HgC₄F₆ (P-1, No. 2)
functional: BSE on r²SCAN
linear dichroism in C K-edge XAS: 20.50 Mb
Bethe-Salpeter exciton binding energy Eb of the first C 1s absorption peak: 4.8 eV

Sm₂(CN₂)₃ (C2/m, No. 12)
functional: BSE on r²SCAN
linear dichroism in C K-edge XAS: 20.10 Mb
Bethe-Salpeter exciton binding energy Eb of the first C 1s absorption peak: 1.9 eV

Al4C2SeS (I-4)
functional: BSE on r²SCAN
linear dichroism in C K-edge XAS: 1.50 Mb
Bethe-Salpeter exciton binding energy Eb of the first C 1s absorption peak: -2.4 eV

Ga3SiCN3 (Pm)
functional: BSE on r²SCAN
linear dichroism in C K-edge XAS: 2.80 Mb
Bethe-Salpeter exciton binding energy Eb of the first C 1s absorption peak: -2.4 eV

C₂F₄ (P2₁/c, No. 14)
functional: BSE on r²SCAN
linear dichroism in C K-edge XAS: 14.60 Mb
Bethe-Salpeter exciton binding energy Eb of the first C 1s absorption peak: 7.0 eV

Ag2CO3 (P21/m)
functional: BSE on r²SCAN
linear dichroism in C K-edge XAS: 24.70 Mb
Bethe-Salpeter exciton binding energy Eb of the first C 1s absorption peak: 1.2 eV

CIF₃ (Cmce, No. 64)
functional: BSE on r²SCAN
linear dichroism in C K-edge XAS: 12.40 Mb
Bethe-Salpeter exciton binding energy Eb of the first C 1s absorption peak: 5.3 eV

CsCOF₃ (P2₁/c, No. 14)
functional: BSE on r²SCAN
linear dichroism in C K-edge XAS: 23.40 Mb
Bethe-Salpeter exciton binding energy Eb of the first C 1s absorption peak: 4.3 eV